First-principles data

## gas-phase abstraction Ir(acac)(cod) + H → Ir(CH3C(O)CHC(CH2)O)(cod) + H2, acac: acetylacetonate, cod: 1,5-cyclooctadiene
r²SCAN-D4//ωB97X-D3(BJ) results
remark: the same calculation in ωB97M-V missed its lab check on transition metals' reaction enthalpies
reaction enthalpy at 298 K: -59.1 kJ/mol

## gas-phase ligand exchange MoH2Cp2 + Al(CH3)3 → MoH2(CH3)Cp + Al(CH3)2Cp
PW6B95-D3(BJ)//ωB97X-D3(BJ) results
remark: not checked against measurements
reaction enthalpy at 298 K: 237.4 kJ/mol

## silylation channel of the gas-phase GaF3 + SiH2Cl2 reaction leading to Ga(SiHCl2)F2 + HF
PBE0-D3(BJ)//ωB97X-D3(BJ) results
remark: not checked against measurements
reaction enthalpy at 298 K: 33.6 kJ/mol

## gas-phase reaction AlF3 → AlF2 + F
RPBE//PBE0-D3(BJ) results
remark: not checked against measurements
reaction enthalpy at 298 K: 606.4 kJ/mol

## ZrF4 + SiH2Cl2 → ZrClF3 + SiH2ClF (gas-phase ligand exchange)
ωB97M-V//ωB97X-D3(BJ) results
remark: not checked against measurements
reaction enthalpy at 298 K: -20.6 kJ/mol
Gibbs energy of reaction at 100 °C and 1 bar: -26.6 kJ/mol
Gibbs energy of reaction at 200 °C and 1 bar: -28.1 kJ/mol
Gibbs energy of reaction at 300 °C and 1 bar: -29.5 kJ/mol
Gibbs energy of reaction at 400 °C and 1 bar: -30.8 kJ/mol

## gas-phase reaction Te(NiPr2)2 → Te(NHiPr)(NiPr2) + propene
ωB97M(2)//PBE0-D3(BJ) results
remark: not checked against measurements
reaction enthalpy at 298 K: 65.2 kJ/mol

## the gas-phase reaction SiH3(NSi2H6) + H2O → SiH3(OH) + disilazane, NSi2H6: disilylamido
CCSD(T)//PBE0-D3(BJ) results
remark: not checked against measurements
reaction enthalpy at 298 K: -22.2 kJ/mol

## gas-phase abstraction Rh(cod)Cp + OH → Rh(cyclo[CH2CH2CHCHCH2CHCHCH])Cp + H2O, cod: 1,5-cyclooctadiene
r²SCAN-D4//ωB97X-D3(BJ) results
remark: the same calculation in ωB97M-V missed its lab check on transition metals' reaction enthalpies
reaction enthalpy at 298 K: -126.5 kJ/mol

## gas-phase reaction Al(CH3)ClI → Al(CH3)I + Cl
ωB97M-V//PBE0-D3(BJ) results
remark: not checked against measurements
reaction enthalpy at 298 K: 496.9 kJ/mol

## gas-phase abstraction MoHCp(CO)3 + OH → MoCp(CO)3 + H2O
PBE0-D3(BJ)//ωB97X-D3(BJ) results
remark: the same calculation in ωB97M-V missed its lab check on transition metals' reaction enthalpies
reaction enthalpy at 298 K: -199.9 kJ/mol

## SiCl4 + Si2H6 → SiHCl3 + SiH3SiH2Cl (gas-phase ligand exchange)
CCSD(T)//ωB97X-D3(BJ) results
remark: not checked against measurements
reaction enthalpy at 298 K: 1.4 kJ/mol

## gas-phase reaction AlCl2(StBu) → AlCl2(SH) + Me2C=CH2
r²SCAN-D4//PBE0-D3(BJ) results
remark: not checked against measurements
reaction enthalpy at 298 K: 70.2 kJ/mol

## gas-phase ligand exchange Ir(EtCp)(cod) + Al(CH3)3 → Ir(CH3)(cod) + Al(EtCp)(CH3)2, cod: 1,5-cyclooctadiene
ωB97M-V//ωB97X-D3(BJ) results
remark: not checked against measurements
reaction enthalpy at 298 K: 186.1 kJ/mol
Gibbs energy of reaction at 100 °C and 1 bar: 176.1 kJ/mol
Gibbs energy of reaction at 200 °C and 1 bar: 172.6 kJ/mol
Gibbs energy of reaction at 300 °C and 1 bar: 169.0 kJ/mol
Gibbs energy of reaction at 400 °C and 1 bar: 165.3 kJ/mol

## gas-phase reaction Al(CH3)I2 → Al(CH3)I + I
r²SCAN-D4//PBE0-D3(BJ) results
remark: not checked against measurements
reaction enthalpy at 298 K: 330.1 kJ/mol

## gas-phase ligand exchange Ru(CH3)Cp(CO)2 + Si2H6 → RuHCp(CO)2 + CH3SiH2SiH3
r²SCAN-D4//ωB97X-D3(BJ) results
remark: not checked against measurements
reaction enthalpy at 298 K: -66.8 kJ/mol

## the gas-phase oxidative addition RhCl(PF3) + HCl → RhHCl2(PF3)
PW6B95-D3(BJ)//ωB97X-D3(BJ) results
remark: the same calculation in ωB97M-V missed its lab check on transition metals' reaction enthalpies
reaction enthalpy at 298 K: -111.9 kJ/mol

## gas-phase silylation WH2Cp2 + Si2H6 → WH(SiH3)Cp2 + SiH4
ωB97M-V//ωB97X-D3(BJ) results
remark: not checked against measurements
reaction enthalpy at 298 K: -38.5 kJ/mol
Gibbs energy of reaction at 100 °C and 1 bar: -31.3 kJ/mol
Gibbs energy of reaction at 200 °C and 1 bar: -29.0 kJ/mol
Gibbs energy of reaction at 300 °C and 1 bar: -26.5 kJ/mol
Gibbs energy of reaction at 400 °C and 1 bar: -24.0 kJ/mol

## the gas-phase reaction NbCl4 → NbCl3 + Cl
r²SCAN+rVV10//PBE0-D3(BJ) results
remark: not checked against measurements
reaction enthalpy at 298 K: 417.0 kJ/mol

## gas-phase reaction Ni(CH2CHCH2)Cp → Ni(CH2CHCH2) + Cp
RPBE//PBE0-D3(BJ) results
remark: not checked against measurements
reaction enthalpy at 298 K: 340.4 kJ/mol

## gas-phase reaction PH2(tBu) → P(tBu) + H2
CCSD(T)//PBE0-D3(BJ) results
remark: not checked against measurements
reaction enthalpy at 298 K: 220.6 kJ/mol

## gas-phase reaction SeF2 + NH3 → SeF(NH2) + HF
CCSD(T)//PBE0-D3(BJ) results
remark: not checked against measurements
reaction enthalpy at 298 K: -58.4 kJ/mol

## gas-phase reaction Al(CH3CH(CH2)CH3)2(MeCp) → Al(CH3CH(CH2)CH3)(CH3CHCH2)(MeCp) + CH3
ωB97M-V//PBE0-D3(BJ) results
remark: not checked against measurements
reaction enthalpy at 298 K: 338.1 kJ/mol

## the gas-phase reaction MoCl5 + cyclo[OSiH2OSiH2OSiH2OSiH2] → Mo(OSiH2OSiH2OSiH2OSiH2Cl)Cl4, second reactant: a molecular model of a siloxane ring of four Si; surface modeled: silica
ωB97M-V//ωB97X-D3(BJ) results
remark: not checked against measurements
reaction enthalpy at 298 K: -43.8 kJ/mol
Gibbs energy of reaction at 100 °C and 1 bar: 22.5 kJ/mol
Gibbs energy of reaction at 200 °C and 1 bar: 41.2 kJ/mol
Gibbs energy of reaction at 300 °C and 1 bar: 59.7 kJ/mol
Gibbs energy of reaction at 400 °C and 1 bar: 78.1 kJ/mol

## the gas-phase reaction TaCl5 → TaCl4 + Cl
r²SCAN+rVV10//PBE0-D3(BJ) results
reaction enthalpy at 298 K: 366.2 kJ/mol